Simulation summary

## SiH2Cl2/GaP(110) adsorption system with a bare substrate, non-dissociative adsorption, θ = 0.80 nm⁻²
rev-vdW-DF2//r2SCAN+rVV10 results
remark: the same calculation in r2SCAN+rVV10 missed its lab check; at best metastable, as a reacted form is lower in r2SCAN+rVV10
binding energy to the surface (negative if bound): -0.48 eV

## bare In0.5Ga0.5As(110), Hf atom (bonded to 4 Cl, and to As of the surface) of intact adsorbed HfCl4, coverage 0.69 per nm²
HSE06 ΔSCF on r2SCAN+rVV10 geometries results
remark: its lab check passed, but had no case like this; the alloy is an ordered stand-in; its calibration, in a metal, may not carry over; less sure, as electrons probably drifted into a level that the hole pulls down; less sure for a transition metal in a compound
Hf 4f7/2 binding energy (referenced to the vacuum level of the adsorbate-free surface, calibrated to one measured line): 21.92 eV

## isolated nickel adatom on the (111) surface of iridium subjected to 1.5% tensile biaxial strain
RPBE results
remark: the same calculation in r2SCAN+rVV10 missed its lab check on metal adatoms; functionals disagree on its spin
energy of adsorption from the free atom (negative for stable adsorption): -3.589 eV

## CoCl2(10-14), ligand transfer Cl* + CF3COOH → CF3COO* + HCl, which hands CF3COO to a top Co atom (originally bonded to 5 Cl), 1.49 nm² cell
HSE06-D3(BJ)//r2SCAN+rVV10 results
remark: not checked against measurements
reactant adsorption energy before reaction (negative means binding): -0.78 eV
reaction energy from the separated reactants to the separated products: 0.39 eV
reaction energy to the adsorbed products, referenced to the separated reactants, excluding desorption: 0.10 eV
desorption energy of the product molecule: 0.30 eV

## monoclinic HfO2 [No. 14], hydrogen in an interstitial position adjacent to yttrium at the hafnium position, charge -1, spin 1/2, about C1 symmetry, nucleus: Hf with 7 O at 2.12 to 2.24 Å and 1 H at 2.33 Å, with the most spin
r2SCAN on HSE06 geometries results
remark: this charge is never the stable one
N↑ − N↓ in the atom's Voronoi cell: 0.286 electrons

## CH3OH* decomposition into CH3* and OH* on the Ru(0001) surface carrying 1.9 chd per nm², 1.59 nm² cell, chd: 1,3-cyclohexadiene
harmonic transition-state theory on optB88-vdW//rev-vdW-DF2 results
remark: the same calculation in rev-vdW-DF2 missed its lab check on clean surfaces' barriers; a structure isn't fully relaxed
log10 of the rate constant of the forward reaction in s⁻¹ at 200 °C: 0.0
log10 of the rate constant of the forward reaction in s⁻¹ at 300 °C: 2.6
log10 of the rate constant of the forward reaction in s⁻¹ at 400 °C: 4.4
log10 of the backward rate constant in site⁻¹ s⁻¹ at 300 °C and unit coverages: -4.6
decadic logarithm of the reactive sticking coefficient at 300 °C in the absence of blocking by the layer: -7.4

## a-InGaZnO (In:Ga:Zn = 1:4:1), O atom (bonded to 2 Ga and 2 Zn; 3.49 Å from the defect) at an O vacancy with one H 3.1 Å away (charge -1; as H on metal; the missing O was bonded to 3 Ga; the metals nearest to the vacant site are Ga at 1.6 Å, Ga at 2.3 Å, Ga at 2.6 Å, Ga at 3.0 Å and Zn at 3.2 Å)
DFT (r2SCAN) results
remark: not checked against measurements; a learned potential made the glass; it may ionize in a larger cell; metals trap two of the electrons, and in HSE06 such forms are almost never as stable as charge +1; includes a lasting rearrangement of the glass; without the cell's charged background, about 0.2 eV higher per unit of positive charge; with the core hole its sign may differ
initial-state chemical shift of the O 1s binding energy from its mean in the defect-free film: -0.19 eV
O 1s binding energy shift in the initial-state approximation, relative to the same atom without the defect: -0.02 eV

## wurtzite BeO [No. 186], cerium at the beryllium position
DFT (r2SCAN) results
remark: the spin is unsure
no. of unpaired electrons for defect charge +2: 0.0
no. of unpaired electrons for defect charge +1: 1
no. of unpaired electrons for defect charge 0: 2
no. of unpaired electrons for defect charge -1: 3
no. of unpaired electrons for defect charge -2: 2
no. of unpaired electrons for defect charge -3: 1

## reaction Ni(CH2CHCH2)2* → Ni(CH2CHCH2)* + CH2CHCH2* on Ni-terminated δ-Ni2Si(100) (axes b < a < c) precovered with 2.9 N(CH3)2 per nm², 1.05 nm² of surface per periodic cell
harmonic transition-state theory on RPBE//rev-vdW-DF2 results
remark: the layer rearranges into a higher form than its reference, and a lower one may exist; an adsorbed state may be short-lived; DFT didn't follow the whole path; may be too fast, as any rise to the separated fragments isn't counted; the reactant is unbound in this method, so this means little
log10 of the rate constant of the forward reaction in s⁻¹ at 200 °C: 10.9
log10 of the rate constant of the forward reaction in s⁻¹ at 300 °C: 11.3
log10 of the rate constant of the forward reaction in s⁻¹ at 400 °C: 11.5

## the reaction CF3C(O)CCOH* → CF3C(O)CCO* + H* on Rh(100)
harmonic transition-state theory on RPBE//rev-vdW-DF2 results
log10 of the rate constant of the forward reaction in s⁻¹ at 200 °C: 2.0
log10 of the rate constant of the forward reaction in s⁻¹ at 300 °C: 4.0
log10 of the rate constant of the forward reaction in s⁻¹ at 400 °C: 5.5
log10 of the backward rate constant in site⁻¹ s⁻¹ at 300 °C and unit coverages: 2.7
log10 of the reactive sticking coefficient at 300 °C: 0.0

## Hf(NMe2)4 adsorbed on fluorinated anatase TiO2(101), with 5.2 terminal F and 5.2 bridging F per nm², coverage 0.86 per nm², reacted: its Hf on 2 F, rearranged, and in the adsorbate 1 N-N bond formed
r2SCAN+rVV10 results
remark: not checked against measurements; electrons probably enter the slab's conduction band, so it's sensitive to the cell and method; other products may be lower
reactive adsorption energy from the gas (negative if exothermic): -2.56 eV

## amorphous In-Zn oxide (In:Zn = 1:2), O atom (bonded to 3 In and 1 Zn; 2.37 Å from the defect) at an O vacancy with two H 4.1 and 4.2 Å away (charge 0; as two H on metals; the missing O was bonded to 4 In; the metals nearest to the vacant site are In at 2.3 Å, In at 2.6 Å, In at 2.6 Å, In at 2.8 Å and Zn at 3.0 Å)
DFT (r2SCAN) results
remark: not checked against measurements; a learned potential made the glass; with the core hole its sign may differ
initial-state chemical shift of the O 1s binding energy from its mean in the defect-free film: 0.21 eV
O 1s binding energy shift in the initial-state approximation, relative to the same atom without the defect: 0.41 eV

## gas-phase ion-pair formation e⁻ + CoCp(CO)(CNMe) → CoCp(CO)⁺ + CNMe⁻ (as loosely held pieces) + e⁻, CNMe: methyl isocyanide
r2SCAN-D4//ωB97X-D3(BJ) results
remark: not checked against measurements; the double hybrid and the other functionals disagree; a ground state's spin is unsure
thermochemical threshold E_th(0 K): 9.56 eV

## GeTe [R3m], polar rhombohedral structure, in biaxial tension in (11-20), equal strains in the plane, free along its normal
DFT (r2SCAN) results
remark: on a k-mesh that may miss the band edges
calculated E_g at 0% in-plane biaxial strain: 0.59 eV
calculated E_g at 0.8% in-plane biaxial strain: 0.52 eV
calculated E_g at 2% in-plane biaxial strain: 0.44 eV
calculated E_g at 4% in-plane biaxial strain: 0.32 eV
calculated E_g at 6% in-plane biaxial strain: 0.22 eV

## reaction MoHCp(CO)3* → MoHCp(CO)2* + CO* on Mo(110) precovered with 9.1 CO per nm², 1.75 nm² of surface per periodic cell
rev-vdW-DF2 results
remark: the saddle has no imaginary mode on a rigid slab
d(Mo–O) at the transition state for the bond being cleaved: 2.60 angstrom
q_ads(TS), net Bader charge: -2.27 e
ZPE correction to the forward barrier: -0.03 eV

## interstitially incorporated C close to where the SiO2 film meets the 4H-SiC(11-20) substrate, 0.7 Å into the amorphous SiO2 from interface 2, bonded to 1 C + 1 O at charge +2, bonded to 1 C + 1 O + 1 Si at charge -2
TASK results
remark: one site in one model; shallow levels aren't counted
most stable defect charge state at the valence-band edge of 4H-SiC: 2 e
q at E_F = E_CBM (4H-SiC): 0.00 e